Task: estimate the r2SCAN-D4//ωB97X-D3(BJ) result for the gas-phase dissociative ionization e⁻ + Rh(EtCp)(CO)2 → Rh(CO)2 + EtCp⁺ + 2 e⁻ (remark: not checked against measurements; a ground state's spin is unsure).
Answer: minimum energy thermochemically required for the reaction at 0 K 11.46 eV

Task: estimate the RPBE//r2SCAN+rVV10 result for the reaction HI(g) → I(surface) + 1/2 H2(g) on initially bare NiSi(010), in the setting Pnma, whose b is the shortest axis, after adsorbing 0.9 I per nm² (1.13 nm² cell) (remark: not checked against measurements; the starting surface has a lower form).
Answer: average reaction energy from zero to this coverage -1.22 eV

Q: What does r2SCAN+rVV10 give for SiH3Cl on clean Co(0001) (coverage 1.19 per nm², reacted: split into SiH2Cl (on Co) and H (on Co), 1 Si-H bond opened) (remark: this method missed its lab check)?
A: The adsorption energy with surface reaction, referenced to the gas-phase molecule (exothermic negative) is -2.38 eV.

Task: estimate the HSE06 result for a regular O atom near the interface of amorphous Al2O3 on β-Ga2O3(-201) (3.4 Å into the amorphous Al2O3 from interface 2, total charge +1, reaction: O-H → H on another O, sought towards the channel's middle) (remark: one path at one site in one model; not checked against measurements).
Answer: energy barrier from the initial state to the transition state 0.57 eV